Calculated properties

Q: What does HSE06 give for Mo substituting for V (site 1 of 2) in LiPVO4F (P-1) (25% Mo)?
A: The calculated largest eigenvalue gap in the neighborhood of the Fermi level is 2.314 eV, the calculated gap between the highest occupied and lowest unoccupied levels is 2.314 eV and the total spin magnetic moment of the cell is 9 Bohr magnetons.

Task: estimate the LDA result for the (001) surface of NbNi2 (I4/mmm) (11.7 Å film).
Answer: electron work function 5.36 eV

Q: What does r²SCAN give for Cr15Sb (No. 8) (middle dopant pair)?
A: The minimum distance between the two antimony atoms is 4.072 Å.

Q: What does TPSS give for Cr5MgTe3Se5 (No. 8) (remark: doubtful: it includes the strain energy of another functional's geometry)?
A: The mixing energy relative to MgCr5Te8 and MgCr5Se8 in the F-43m structure is -9.793 meV atom⁻¹.

Q: What does AM05 give for the Al3CuRu2 (101) surface (No. 123) (film 11.4 angstroms in thickness)?
A: The electron work function is 3.68 eV.

Q: What does BEEF-vdW give for ordered Zn0.6Cd0.4S0.8Se0.2 (No. 1) (remark: doubtful: it includes the strain energy of another functional's geometry)?
A: The heat of formation is -0.76 eV atom⁻¹.

Q: What does PBEsol give for the (001) surface of Na3LiWO5 (P-1) (14.1 Å film)?
A: The conduction band minimum below the vacuum level is 1.28 eV.

Q: What does r²SCAN+rVV10 give for a neutral Ni vacancy in Sr2FeNiO6 (Fm-3m) (40-atom cell, from the pure elements) (remark: doubtful: it includes the strain energy of another functional's geometry)?
A: The energy of formation is 5.75 eV.

Q: What does PBEsol give for TlY2CsSe4 (No. 187)?
A: The ε_s is 15.5.

Task: estimate the WC result for Ga2CuBa (No. 63).
Answer: density of states N(E) averaged over approximately E_F ± 0.2 eV 0.474 states/eV per atom

Q: What does PET-OMat-S (machine-learned potential) give for LaYN2 (P4/mmm)?
A: The mixing energy relative to LaN and YN in the Fm-3m structure is 81.21 meV atom⁻¹.

Q: What does optB88-vdW give for a neutral Si_i center in Ru5La2Si4 (No. 69) (33-atom cell, chemical potentials of the pure elements) (remark: doubtful: it includes the strain energy of another functional's geometry)?
A: The energy of formation is 2.15 eV.